- rock-salt SrTe (space group Fm-3m), (110) surface, 7.1 Å film: PBE surface energy per unit area 0.61 J m-2
- NbMo2 (space group Fmmm), (100) surface, 6.4 Å film: r²SCAN (remark: doubtful: it includes the strain energy of another functional's geometry) surface energy per unit area 3.38 J m-2
- NiAl (space group R-3m), (10-10) surface, slab thickness = 7.1 Å: SevenNet-l3i5 (machine-learned potential) surface energy per unit area 1.49 J m-2
- argutite (GeO2), (001) surface, slab thickness = 4.3 Å: LDA (remark: doubtful: it includes the strain energy of another functional's geometry) surface energy per unit area 2.81 J m-2
- LuNi4P2 (space group P42/mnm), (001) surface, slab thickness = 7.1 Å: r²SCAN (remark: doubtful: it includes the strain energy of another functional's geometry) surface energy per unit area 2.02 J m-2
- LiSbSe2 (space group Cm), (010) surface, slab thickness = 11.4 Å: PBEsol (remark: doubtful: it includes the strain energy of another functional's geometry) surface energy per unit area 0.20 J m-2
- TiGeSi (space group P2/c), (001) surface, slab thickness = 6.1 Å: PET-OMat-S (machine-learned potential) surface energy per unit area 1.53 J m-2
- In4AlPAs4 (space group R3m), (11-20) surface, slab thickness = 4.3 Å: r²SCAN (remark: doubtful: it includes the strain energy of another functional's geometry) surface energy per unit area 0.51 J m-2
- LiGaSe2 (space group I-42d), (110) surface, slab thickness = 4.2 Å: r²SCAN surface energy per unit area 0.32 J m-2
- Sr2AgAuBi2 (space group P-6m2), (11-20) surface, slab thickness = 9.8 Å: PET-OMAD-S (machine-learned potential) surface energy per unit area 0.67 J m-2
- IrPtSi2 (space group P21/m), (010) surface, slab thickness = 5.3 Å: PBEsol surface energy per unit area 2.12 J m-2
- Li2AgAl (space group F-43m), (110) surface, 6.6 Å film: MACE-MPA-0 (machine-learned potential) surface energy per unit area 0.79 J m-2
- rhombohedral LiNbO3 (space group R3c), (11-20) surface, slab thickness = 7.7 Å: PBE (remark: doubtful: it includes the strain energy of another functional's geometry) surface energy per unit area 1.02 J m-2
- AgGaO2 (space group P3m1), (11-20) surface, 4.8 Å film: WC (remark: doubtful: the cells may differ in a second way, such as a distortion that only some of them made, so their differences needn't come from the stated change) surface energy per unit area 0.38 J m-2
- Hf3S4 (space group C2/m), (001) surface, slab thickness = 11.2 Å: PBEsol surface energy per unit area 0.54 J m-2
- TiVMnCo (space group P4mm), (110) surface, slab thickness = 8.3 Å: PBE surface energy per unit area 2.35 J m-2